{"compound": "wurtzite AlN", "space_group": "P6_3mc, #186", "system": "antisite N on the Al sublattice, charge +3, spin 1/2, about Cs symmetry, nucleus: Al with 4 N at 1.88 to 1.91 Å, 3.37 Å from the atom with the most spin", "method": "hybrid DFT (HSE06)", "remark": "the isotropic part lacks core polarization", "principal ²⁷Al hyperfine coupling of smallest magnitude [MHz]": 0.06, "²⁷Al principal hyperfine constant Aii (middle in magnitude) [MHz]": 0.15, "largest-magnitude principal value of the ²⁷Al hyperfine tensor [MHz]": 1.90}
{"compound": "theta-Al2O3", "system": "N atom occupying an O lattice site, charge 0, spin 1/2, on the O site with 3 Al at a mean 1.79 Å, about Cs symmetry, nucleus: Al with 3 O at 1.75 to 1.79 Å and 1 N at 1.82 Å, 1.82 Å from the atom with the most spin, mean of 2 alike", "method": "hybrid DFT (HSE06)", "remark": "the isotropic part lacks core polarization", "principal ²⁷Al hyperfine coupling of smallest magnitude [MHz]": -33.1, "²⁷Al principal hyperfine constant Aii (middle in magnitude) [MHz]": -34.0, "largest-magnitude principal value of the ²⁷Al hyperfine tensor [MHz]": -36.2}